{"compound": "Sn₃S₂Se₄", "space_group": "C2/m", "system": "two-dimensional crystal, thickness of 2 layers", "method": "PBE+D3(BJ)", "E_vac − E_VBM [eV]": 6.00}